Computed values

Calculations on Sc3GaO [#63] with HISS yield a density of states within about 0.2 eV of the Fermi energy of 0.485 states/eV per atom.

Calculations on Ir4Ni5 [#139] with r2SCAN yield a density of states within about 0.2 eV of the Fermi energy of 1.456 states/eV per atom.

Calculations on the (10-10) surface of AuCu2InSn4 [P-3m1] (11.3 Å film) with HSE03 yield a density of states within about 0.2 eV of the Fermi energy of 0.312 states/eV per atom.

With r²SCAN+rVV10, we obtain for the Ta4PtNi (1 0 1) surface [#124] (thickness t = 7.8 Å) a density of states within about 0.2 eV of the Fermi energy of 0.858 states/eV per atom.

With r²SCAN+D3(BJ)-ATM+SOC, we obtain for the Y5Bi4Se (1 0 0) surface [#87] (thickness t = 14.5 Å) a density of states within about 0.2 eV of the Fermi energy of 0.254 states/eV per atom.

With r2SCAN, we obtain for the HfV2Ga4 (1 0 1) surface [#139] (thickness t = 12.0 Å) a density of states within about 0.2 eV of the Fermi energy of 0.573 states/eV per atom.

With PBEsol, we obtain for the Rh2Sn (1 1 0) surface [#62] (thickness t = 8.4 Å) a density of states within about 0.2 eV of the Fermi energy of 0.975 states/eV per atom.

With vdW-DF3-opt1, we obtain for the RuPt (1 1 0) surface [#123] (thickness t = 5.7 Å) a density of states within about 0.2 eV of the Fermi energy of 1.395 states/eV per atom.

With rMS-RPBEl, we obtain for FeNiCu2 [#99] a density of states within about 0.2 eV of the Fermi energy of 0.562 states/eV per atom, a Fermi velocity averaged over the Fermi surface of 4.712 10⁵ m/s, a spin polarization near E_F of -47.56 % and a maximum site-projected spin moment of 2.809 μ_B.

Calculations on the Ta2Mo9 (1 0 0) surface [#2] (thickness t = 15.5 Å) with MVS yield a density of states within about 0.2 eV of the Fermi energy of 0.720 states/eV per atom.

With PBEsol, we obtain for the AuAg (0001) surface [#164] (thickness t = 9.5 Å) a density of states within about 0.2 eV of the Fermi energy of 0.286 states/eV per atom.

With r²SCAN+SOC, we obtain for the HfPdIn (10-10) surface [#189] (thickness t = 13.1 Å) a density of states within about 0.2 eV of the Fermi energy of 0.604 states/eV per atom.

Calculations on the TaWGe (10-10) surface [#189] (thickness t = 6.1 Å) with r²SCAN+SOC yield a density of states within about 0.2 eV of the Fermi energy of 0.627 states/eV per atom.

Calculations on the Ag5Cu (1 1 0) surface [#123] (thickness t = 4.0 Å) with r2SCAN (remark: doubtful) yield a density of states within about 0.2 eV of the Fermi energy of 0.285 states/eV per atom.

Calculations on a (110)-oriented film of HfAuAg (≈8 Å thick, Ag → Cd substitution at the outermost Ag sites) with PBEsol yield a density of states within about 0.2 eV of the Fermi energy of 0.669 states/eV per atom.

Calculations on a (100)-oriented film of SrAu2Al2 (slab thickness of about 9 Å, surface indexed in the ordered cell) with GAM yield a density of states within about 0.2 eV of the Fermi energy of 0.624 states/eV per atom.

With vdW-DF-C09, we obtain for the Ni8Sb (1 1 0) surface [#139] (thickness t = 10.6 Å) a density of states within about 0.2 eV of the Fermi energy of 1.599 states/eV per atom, a spin polarization near E_F of -46.79 % and a maximum site-projected spin moment of 0.347 μ_B.

With rev-vdW-DF2, we obtain for the ZrCrB (0 0 1) surface [#129] (thickness t = 20.1 Å) a density of states within about 0.2 eV of the Fermi energy of 0.626 states/eV per atom.

With PBEsol, we obtain for the (10-10) surface of Ti2Ni3Cu3 [R32] (7.8 Å film) a density of states within about 0.2 eV of the Fermi energy of 0.707 states/eV per atom.

With r2SCAN, we obtain for the La2Sc (10-10) surface [#155] (thickness t = 3.6 Å) a density of states within about 0.2 eV of the Fermi energy of 2.228 states/eV per atom.

With HSE06, we obtain for the CaPtAl (0 1 0) surface [#57] (thickness t = 15.1 Å) a density of states within about 0.2 eV of the Fermi energy of 0.252 states/eV per atom.

Calculations on the In2Te (1 1 0) surface [#12] (thickness t = 12.4 Å) with optB88-vdW yield a density of states within about 0.2 eV of the Fermi energy of 0.363 states/eV per atom.

With PBEsol, we obtain for the TaNb2CrN2 (1 0 0) surface [#129] (thickness t = 9.2 Å) a density of states within about 0.2 eV of the Fermi energy of 0.655 states/eV per atom.

With PBEsol, we obtain for the (0001) surface of Pd3Cu [P63/mmc] (8.9 Å film) a density of states within about 0.2 eV of the Fermi energy of 1.249 states/eV per atom.